First-principles data

[RPBE ΔSCF on r2SCAN+rVV10 geometries] Ru(0001)-p(2×2)-O (θ = 1/4, hcp sites), Br atom (in Br3Ti; bonded to Ti, and to Ru of the surface) of reacted TiBr4 (split into Br3Ti (on O and Ru) and Br (on Ru)), areal coverage of 0.99 per square nanometer (remark: not checked against measurements; other products may be lower): Br 3d5/2 binding energy shift relative to Br bonded to Ti in gas-phase TiBr4 (work function of the adsorbate-free surface added) = -1.87 eV